Computed values

* monoclinic RbCrTiV2O8 [#8]: r²SCAN ρ_calc 4.65 g/cm3, energy relative to competing phases 24 meV per atom, E_coh 5.87 eV/atom
* orthorhombic Cs2Hg2ZnSnSb4 [#31]: HSE ρ_calc 6.55 g/cm3, energy relative to competing phases 43 meV per atom
* LiIrSe2 [P-3m1]: r²SCAN+rVV10 ρ_calc 8.32 g/cm3, energy relative to competing phases 19 meV per atom, E_coh 4.40 eV/atom
* ReCoSi3 [Pbcn]: r²SCAN ρ_calc 8.34 g/cm3, energy relative to competing phases 120 meV per atom, E_coh 5.57 eV/atom
* HfAl2 [Fd-3m]: r²SCAN ρ_calc 7.52 g/cm3, energy relative to competing phases -47 meV per atom, E_coh 5.02 eV/atom, total DOS at the Fermi energy 0.23 per eV per atom [expt.: HfAl2 (P63/mmc): density 7.532 g/cm³ (X-ray)]
* triclinic KNaSnSi3As6 [#2]: r²SCAN ρ_calc 3.84 g/cm3, energy relative to competing phases 11 meV per atom
* tetragonal YMg4Nb3 [#123]: r²SCAN ρ_calc 4.41 g/cm3, energy relative to competing phases 97 meV per atom, E_coh 3.74 eV/atom, total DOS at the Fermi energy 0.74 per eV per atom
* orthorhombic PHF4 [#63]: r²SCAN+rVV10 ρ_calc 2.51 g/cm3, energy relative to competing phases 28 meV per atom, E_coh 3.85 eV/atom
* monoclinic PbHfCl6 [#15]: r²SCAN+rVV10 ρ_calc 4.58 g/cm3, energy relative to competing phases 26 meV per atom, E_coh 4.07 eV/atom
* tetragonal Ca8FeGe [#129]: r²SCAN ρ_calc 2.05 g/cm3, energy relative to competing phases 110 meV per atom, E_coh 2.63 eV/atom, total DOS at the Fermi energy 0.52 per eV per atom
* Hg2SiP2S [I-4m2]: r²SCAN ρ_calc 6.39 g/cm3, energy relative to competing phases 167 meV per atom, E_coh 2.62 eV/atom
* orthorhombic MgAlSiP3 [#20]: r²SCAN ρ_calc 2.30 g/cm3, energy relative to competing phases 19 meV per atom, E_coh 3.93 eV/atom
* monoclinic Bi8WMo2TeO24 [#4]: r²SCAN ρ_calc 8.60 g/cm3, energy relative to competing phases 12 meV per atom, E_coh 4.64 eV/atom
* monoclinic Na2BaMo2O8 [#15]: r²SCAN ρ_calc 3.36 g/cm3, energy relative to competing phases 59 meV per atom, E_coh 5.36 eV/atom
* K2ZrSb2Se6 [C2/m]: r²SCAN+rVV10 ρ_calc 4.49 g/cm3, E_coh 3.72 eV/atom
* triclinic Ta6O [#2]: r²SCAN ρ_calc 16.02 g/cm3, energy relative to competing phases 33 meV per atom, E_coh 7.82 eV/atom, total DOS at the Fermi energy 0.47 per eV per atom